First-principles data

| Crystal | Space group | Case | Theory | Remark | Result |
|---|---|---|---|---|---|
| (11-20)-oriented C2 Hf1 Nb1 surface | R-3m, #166 | 6.4 Å thick film | PBE | - | surface energy 3.27 J m-2 |
| AlB2-type ThAl2 | - | neutral vacancy on the Al sublattice (V(Al)), 36-atom host supercell, Al-rich regime | r2SCAN | - | E_f 2.02 eV |
| Ca1 Se4 Sn3 | Pm-3m, #221 | - | PBE | - | ΔHf -0.84 eV atom⁻¹ |
| (001)-oriented rock-salt rubidium chloride surface | - | 13.1 Å thick film | SevenNet-l3i5 (machine-learned potential) | - | surface energy 0.10 J m-2 |
| (001)-oriented Pt1 Sn4 surface | Ccce, #68 | 6.4 Å thick film | PBEsol | - | surface energy 0.76 J m-2 |
| Mg3 N1 Zn1 | R-3m, #166 | In atom occupying a Zn lattice site (In(Zn)), site fraction 1/7 | PBE | - | energy of substitution -0.06 eV |
| (11-20)-oriented CuPt-ordered GaP0.5As0.5 surface | - | 6.0 Å thick film | HSE06@PBE | - | conduction band minimum below the vacuum level 4.57 eV |
| oP10-iron tetraboride | - | - | PBE | doubtful: it includes the strain energy of another functional's geometry | ΔHf -0.17 eV atom⁻¹ |